{"formula": "orthorhombic Mg₂AlTaN₄", "sg": "Pmn2₁, orthorhombic", "case": "O_N (site 3 of 3), sublattice concentration 1/16", "xc": "HSE06 hybrid DFT", "calculated maximum bandgap in the neighbourhood of the Fermi energy [eV]": 3.139, "calculated E_gap (HOMO-LUMO) [eV]": 1.264, "M_tot per cell [μ_B]": 1, "maximum atom-resolved spin moment [μ_B]": 0.193}